Computed values

RPBE on rescaled r2SCAN geometries gives a suspended (010)-oriented film, 0.8 nm in thickness, of orthorhombic Ru2Si (No. 62) (thickness of 4 atomic planes) (remark: this method missed its lab check on elements' work functions) a Φ of 4.63 eV. PW6B95-D3(BJ)//ωB97X-D3(BJ) predicts that the post-reaction complex of the ligand exchange Mo(C2H5)Cl3 + Zn(C2H5)2 → Mo(C2H5)2Cl2 + Zn(C2H5)Cl in the gas phase (2S+1 = 3) (remark: not checked against measurements) has an enthalpy relative to the separated reactants at 298 K of -121.8 kJ/mol. HSE06 gives chromium incorporated on the zirconium sublattice (Cr(Zr)) in baddeleyite (ZrO2) (charge +1, spin 1/2, about C1 symmetry, nucleus: Cr with 6 O at 1.62 to 2.28 Å, part of the defect and with the most spin) (remark: transition-metal guests' couplings missed their lab check; the orbital term is left out, and may be large) a smallest-magnitude principal value of the ⁵³Cr hyperfine tensor of 1.91 MHz, a ⁵³Cr A-tensor principal component of second-largest magnitude of -3.07 MHz, a largest-magnitude principal value of the ⁵³Cr hyperfine tensor of 81.9 MHz and a core-polarization correction to the Fermi-contact hyperfine coupling of chromium-53 of 67.0 MHz. LAK on r2SCAN geometries predicts that an O atom (bonded to 3 In and 1 Zn at 1.99 to 2.29 Å) in In-Zn-O in the amorphous phase (In:Zn at. ratio 5:1) (melt-quench model no. 4, without defects) (remark: such values missed their lab check; a learned potential made the glass; the sign means little, as η is near 1) has a ¹⁷O quadrupole coupling C_Q (eQV_zz/h) of 2.32 MHz. LAK on r2SCAN geometries predicts that a Ga atom (bonded to 4 O; 2.65 Å from the defect) at interstitial H (charge +1; as a hydroxyl; nearest metals In at 2.6 Å, Ga at 2.7 Å, In at 2.7 Å, In at 2.9 Å and In at 3.0 Å) in amorphous indium gallium zinc oxide with an atomic ratio of In:Ga:Zn = 3:1:1 (remark: such values missed their lab check; a learned potential made the glass) has a gallium-71 quadrupolar coupling C_Q of -12.9 MHz. LAK on r2SCAN geometries predicts that cubic ZnS (F-43m) doped with Al on 3.12% of the Zn sites (8.0×10²⁰ cm⁻³) (periodic dopants in charge state q = 0, undoped lattice parameters from r2SCAN, w/o SOC) (remark: not checked against measurements) has a calculated energy gap of the pure host crystal of 3.193 eV. PBEsol (partly with r2SCAN force constants) + T-matrix and Boltzmann transport predicts that iridium incorporated on the silicon sublattice (Ir(Si)) in β-Si3N4 (charge state +1, free-carrier scattering neglected, defect concentration 1 × 10²⁰ cm⁻³) (remark: the same calculation in r2SCAN missed its lab check on dopants that give free carriers; the defect's scattering is probably a little low; this method makes the pure crystal's conductivity far too high) has a mean phonon-defect scattering rate τ⁻¹ at a frequency of 2 THz of 33 ns⁻¹, a mean phonon-defect scattering rate τ⁻¹ at a frequency of 3 THz of 480 ns⁻¹, a mean phonon-defect scattering rate τ⁻¹ at a frequency of 4 THz of 350 ns⁻¹, a mean phonon-defect scattering rate τ⁻¹ at a frequency of 6 THz of 150 ns⁻¹, a mean phonon-defect scattering rate τ⁻¹ at a frequency of 8 THz of 150 ns⁻¹ and a mean phonon-defect scattering rate τ⁻¹ at a frequency of 12 THz of 140 ns⁻¹. r2SCAN on HSE06 geometries gives the complex formed by zinc incorporated on the gallium sublattice and the oxygen vacancy (Zn(Ga)–V(O)) in monoclinic Ga2O3 (charge 0, spin 1/2, on the O site with 3 Ga at a mean 1.91 Å and the Ga site with 6 O at a mean 2.00 Å, about C1 symmetry, nucleus: O with 3 Ga at 1.84 to 1.95 Å, 1.85 Å from the atom with the most spin) (remark: this charge is never the stable one) a ¹⁷O CQ of 6.55 MHz and a spin density integrated over the atom's Voronoi cell of 0.064 electrons. r2SCAN predicts that an In atom (bonded to 6 O; 3.81 Å from the defect) at interstitial H (charge +1; as a hydroxyl; nearest metals In at 2.4 Å, In at 2.7 Å, In at 2.7 Å, In at 2.8 Å and In at 2.8 Å) in amorphous In2O3 (remark: such values missed their lab check, which had only other elements; a learned potential made the glass) has a C_Q (e²qQ/h) of ¹¹⁵In of 144 MHz and an asymmetry parameter of the nuclear quadrupole interaction of 0.68. DD-PBE0 on HSE06 geometries gives the complex formed by nitrogen incorporated on the arsenic sublattice and oxygen incorporated on the arsenic sublattice (N(As)–O(As)) in zinc blende GaAs (charge 0, spin 1/2, about Cs symmetry, nucleus: Ga with 1 N at 2.03 Å and 3 As at 2.48 to 2.50 Å, 3.38 Å from the atom with the most spin) (remark: this charge is never the stable one) a spin density integrated over the atom's Voronoi cell of 0.015 electrons. harmonic transition-state theory on rev-vdW-DF2 gives the reaction CH3OH* + Cl* → CH3O* + HCl* on Mo(110) precovered with 8.9 Cl per nm² (1.12 nm² cell) (remark: this method missed its lab check on clean surfaces' barriers; the layer rearranges into a higher form than its reference, and a lower one may exist; the saddle has no imaginary mode on a rigid slab) a log10 kb (s⁻¹ per site, unit coverages) at 300 °C of 3.8. r2SCAN+rVV10 predicts that the reaction InCH3(g) + H* → InH(CH3)* (insertion in a surface bond) at a surface N atom on hydrogen-covered AlN(000-1) (θ(H) = 3/4 of atop sites, 1.00 nm² surface cell) has a saddle-point distance R(In···N) of the bond formed in the reaction of 3.34 angstrom, a saddle-point distance R(In···H) of the bond formed in the reaction of 1.81 angstrom, a TS bond length of the scissile N-H bond of 1.84 angstrom and a lower limit of the transition-state imaginary vibrational frequency of 628 cm-1. RPBE//r2SCAN+rVV10 gives the reaction Ga(C2H5)2* → GaH(C2H5)* + C2H4(g) (β-hydride elimination; the group's β H atom goes to the Ga atom that bore the alkyl) at the two atoms of one dimer (Ge-Ga(C2H5)2 and Ge-H) on otherwise H-covered Si(001)-2×1, with its top layer of Ge (2.36 nm² cell) (remark: not checked against measurements) a reaction barrier of 1.36 eV, an Ea,rev (from adsorbed products) of 0.41 eV and an effective barrier with desorption included (largest climb from any state to a later one along the reaction path) of 1.36 eV. LAK on r2SCAN geometries gives an O atom (bonded to 4 Zn at 1.86 to 2.04 Å) in In-Zn-O in the amorphous phase (In:Zn at. ratio 1:3) (melt-quench model no. 7, without defects) (remark: such values missed their lab check; a learned potential made the glass) a ¹⁷O quadrupole coupling C_Q (eQV_zz/h) of 1.57 MHz. PBEsol predicts that the band of the symmetric C-H stretch of CH2 bonded to C and Si (one mode per cell) at the reacting site after the step O-H* + Si(nPr)Cl3 → O-Si(nPr)Cl2* + HCl on hydroxyl-terminated α-Al2O3(0001) (15.3 μ-OH/nm²) (1.4 nm² supercell) (remark: not checked against measurements; the product may have lower forms; rough, from few k-points) has an in-plane IR intensity per cell (x + y) of 4.4 km/mol. LAK on r2SCAN geometries gives an O atom (bonded to 2 In and 2 Zn; 2.76 Å from the defect) (the higher in coupling of 2 such) at an O vacancy holding two H (charge 0; as two H on metals; the missing O was bonded to 2 In and 2 Zn; nearest metals In at 2.0 Å, Zn at 2.1 Å, Zn at 2.2 Å, In at 2.9 Å and Ga at 3.1 Å) in amorphous indium gallium zinc oxide with an atomic ratio of In:Ga:Zn = 1:1:4 (remark: such values missed their lab check; a learned potential made the glass; the sign means little, as η is near 1) a ¹⁷O quadrupole coupling C_Q (eQV_zz/h) of -2.85 MHz. HSE06 on r2SCAN geometries gives an O atom (bonded to 1 In and 2 Ga; 3.28 Å from the defect) at an O vacancy holding one H (charge +1; as H on metal; the missing O was bonded to 3 In and 1 Ga; nearest metals Ga at 1.9 Å, In at 2.1 Å, In at 2.3 Å, In at 2.7 Å and In at 3.6 Å) in amorphous In-Ga oxide (In:Ga = 1:2) (remark: such values missed their lab check; a learned potential made the glass) a ¹⁷O quadrupole coupling C_Q (eQV_zz/h) of 4.44 MHz. LC-ωPBE gives a Ga dangling-bond centre with two As and one O neighbours near the interface of Al2O3 and cation-terminated In0.5Ga0.5As(001) (0.5 Å into the In0.5Ga0.5As from interface 1, the upper cation-terminated (001) face of In0.5Ga0.5As against Al2O3, total charge 0, reaction: Ga• + HF → Ga-F + H) (remark: one path at one site in one model; the released atom ends up bonded, not free; an end point may not be fully relaxed; the path dips below its start; the reactants have a lower arrangement; not checked against measurements) an EIS − E(DB⁰) − E(HF, gas) of -0.28 eV. r2SCAN-D4//ωB97X-D3(BJ) predicts that the product complex of the gas-phase ligand exchange Cu(iPr-amd) + TiCl4 → CuCl + Ti(iPr-amd)Cl3 (singlet; iPr-amd: N,N'-diisopropylacetamidinate) (remark: not checked against measurements) has an enthalpy relative to the separated reactants at 298 K of -238.1 kJ/mol. r2SCAN molecular dynamics gives the recoil ejection of H2O from the surface of α-quartz SiO2(0001) with 9.7 geminal silanols per nm², then modified (added HCl: 4.2 per nm²) (kick along the outward normal to the group H2O as a whole, which has 1 O-Si bond to the surface and whose O lies 3.30 Å below the highest atom, 1.44 nm² cell at 0 K, one trajectory after a recoil of 7.016 eV) (remark: may be off, as the trajectory didn't conserve energy well) an attractive force drawing H2O back to the surface after 197.91 fs of -0.09 eV/Å, an attractive force drawing H2O back to the surface after 220.92 fs of -0.21 eV/Å and an attractive force drawing H2O back to the surface after 241.45 fs of -0.01 eV/Å. r2SCAN predicts that ordered Se-for-Ge substitution (1 per 16 Ge sites) in Ge (No. 227) (cell formula Ge15Se, SG F-43m, charge 0, tensile axis [111], other σij = 0) has a transverse strain ε_[1-10] under an applied tensile strain of 1% of -0.3 %, a transverse strain ε_[1-10] under an applied tensile strain of 2.5% of -0.6 %, a transverse strain ε_[1-10] under an applied tensile strain of 5% of -1.1 %, a transverse strain ε_[1-10] under an applied tensile strain of 7.5% of -1.6 %, a transverse strain ε_[1-10] under an applied tensile strain of 10% of -1.9 % and a transverse strain ε_[1-10] under an applied tensile strain of 12.5% of -2.1 %. LAK on r2SCAN geometries gives a Ga atom (bonded to 6 O at 1.90 to 2.03 Å) in amorphous In-Ga oxide (In:Ga = 2:1) (defect-free, quenched sample 3) (remark: such values missed their lab check; a learned potential made the glass) a gallium-71 quadrupolar coupling C_Q of -10.6 MHz. r2SCAN on r2SCAN+rVV10 geometries predicts that a Cl atom (bonded to Si of the surface) of reacted SiH2Cl2 (split into ClH2Si (on C and Si) and Cl (on Si)) on clean 4H-SiC (11-20) (at a coverage of 0.93/nm²) (remark: other products may be lower) has a ground-state q_Bader(Cl) of -0.78 e, a Q_Bader of Cl (final state, incl. core-hole charge) of -0.02 e and an increase in the adsorbate's Bader electron population with the core hole (an overestimate of the charge transfer) of 0.22. LAK on r2SCAN geometries gives a Zn atom (bonded to 4 O; 3.30 Å from the defect) at interstitial H (charge -1; as H on metal; nearest metals Zn at 1.7 Å, In at 1.9 Å, In at 2.7 Å, In at 3.1 Å and In at 3.2 Å) in In-Zn-O in the amorphous phase (In:Zn at. ratio 2:1) (remark: such values missed their lab check; a learned potential made the glass; usually not the lowest form at this charge; the sign means little, as η is near 1) a ⁶⁷Zn quadrupolar coupling constant C_Q of -20.6 MHz.